First-principles data

Zn₅Al₂S₈ in I4̄m2, tetragonal / PET-OMat-S (machine-learned potential) / lowest ω_opt(Γ) (< 0 if imaginary) 64.60 cm^-1 / average κL at room temperature 8.837 W/mK / κL perpendicular to c at room temperature 8.496 W/mK / phonon thermal conductivity along the c-axis at room temperature 9.519 W/mK / isotopically pure lattice thermal conductivity κ_pure at room temperature, averaged over x, y and z 9.151 W/mK
Al2NP in P3m1, +1.6% biaxial strain in the (11-20) plane, other dimensions held / PET-OMat-S (machine-learned potential) / lowest ω_opt(Γ) (< 0 if imaginary) 147.4 cm^-1